Calculated properties

Compound, Space group, System, Method, Remark, Result, observed
triclinic iridium silicide Ir5Si4, "P-1, #2", -, r²SCAN, -, magnetization M 0.00 μB per atom, -
monoclinic silver sulfide Ag2S5, "C2, #5", -, r2SCAN+rVV10, -, volume 20.9 Å³/atom, -
trigonal Sm18Si4As17, "P-3m1, #164", element: Si, r²SCAN, -, specific surface energy of the easiest face in its most favourable termination 1.08 J m-2; work function Φ for the most stable facet and termination 5.32 eV; top-view Si coverage of the most stable facet 84 %, -
Ni8Si, I4/mmm, -, "r2SCAN, from the Fermi surface", -, mean plasma frequency 5.47 eV, -
orthorhombic lanthanum uranium oxide La2UO6, "P212121, #19", -, r²SCAN, -, modulus of elasticity in shear 37 GPa; modulus of elasticity in tension 100 GPa, -
monoclinic manganese cobalt silicide MnCoSi2(001), "P21, #4", -, r²SCAN, -, specific surface energy 1.86 J m-2, -
tetragonal RbMgBi intermetallic, "P4/nmm, #129", -, HSE, -, calculated band gap E_g 0.95 eV, -
rhombohedral magnesium hafnium nitride Mg6Hf13N19, "R-3, #148", -, r²SCAN, -, magnetization M 0.00 μB per atom, -
Na2As7Te12, C2/m, (132) surface, r²SCAN, perhaps lowered by a distortion, specific surface energy 0.09 J m-2, -
monoclinic Al4SmC3N, "C2/m, #12", -, r²SCAN, 4f moments left out, magnetization M 0.00 μB per atom, -
LiZn2AlS4, Pc, -, r²SCAN, -, self-trapped hole (STH) binding energy 0.07 eV; STH level depth 0.76 eV, -
double perovskite NbGaCa2O6, -, "neutral missing O atom (VO), oxygen-rich environment", r²SCAN, -, defect formation enthalpy ΔH_f 5.88 eV, -
Na2NbAsO6, Ima2, -, r²SCAN, -, calculated band gap E_g 2.87 eV, -
triclinic VCr2In3KCl12, "P1, #1", -, r²SCAN, -, largest atom-resolved magnetic moment 2.78 μB; J_s 0.08 T; energetic preference for ferromagnetism over the lowest-lying alternative ordering -8.6 meV per magnetic atom, -
orthorhombic OsSbAs, "Pmn21, #31", -, r2SCAN+rVV10, -, formation energy per atom -0.16 eV atom⁻¹, -
tetragonal ordered Mg0.5Cd0.5Se, "P-4m2, #115", -, r2SCAN+rVV10, -, formation energy per atom -1.09 eV atom⁻¹, -
CaMgGe2O6, C2/c, -, HSE, -, calculated band gap E_g 5.17 eV, -
cubic cadmium scandium selenide CdSc2Se4, "Fd-3m, #227", -, r²SCAN, -, magnetization M 0.00 μB per atom, -
hexagonal beryllium scandium nitride Be3ScN3, "P63/mmc, #194", -, r2SCANh, -, magnetization M 0.00 μB per atom, -
monoclinic NbCuAu7In intermetallic, "Cm, #8", (20-1) surface, r²SCAN, -, specific surface energy 1.10 J m-2, -
orthorhombic Fe4Ni5Pt3 intermetallic, "Cmm2, #35", -, r²SCAN, -, modulus of elasticity in shear 76 GPa; modulus of elasticity in tension 204 GPa, -
monoclinic thorium hafnium oxide ThHfO4(121), "C2/c, #15", -, r²SCAN, -, specific surface energy 1.26 J m-2, -
BeGeP2, I-42d, -, r2SCAN+rVV10, -, modulus of elasticity in shear 71 GPa; modulus of elasticity in tension 170 GPa, -
tetragonal zirconium iron ruthenium germanide Zr4Fe3RuGe4, "P-42m, #111", -, r²SCAN, -, bulk modulus B 151 GPa, -
bixbyite Al2O3, Ia-3, -, HSE, -, calculated band gap E_g 7.32 eV, "Al2O3 (sapphire, R-3c): band gap 9.0 eV"
AgBiMnTeO6, P21, (10-1) surface, r²SCAN, -, specific surface energy 0.73 J m-2, -
orthorhombic AlBi2YCa5BaO6, "Cmcm, #63", -, r²SCAN, -, bulk modulus B 50 GPa, -
tetragonal cobalt telluride CoTe(001), "P4/nmm, #129", -, r2SCAN+rVV10, -, specific surface energy 0.26 J m-2, -
rhombohedral lithium scandium telluride LiSc2Te4, "R-3m, #166", -, r²SCAN, -, formation energy per atom -1.23 eV atom⁻¹, -
trigonal Co3Ir2Ga4Al2 intermetallic, "P-3m1, #164", "(01-13) surface, treated as non-magnetic", GGA-PBEsol, -, specific surface energy 1.69 J m-2, -
Mg4HfSn4GeF30, P1, -, HSE, -, calculated band gap E_g 4.78 eV, -
monoclinic magnesium zinc beryllium telluride MgZnBeTe3, "Cc, #9", -, r2SCAN+rVV10, -, density 4.81 g/cm³; formation energy ΔE_cp relative to the most competing phases 25 meV per atom; crystal binding energy relative to isolated atoms 3.13 eV atom⁻¹, -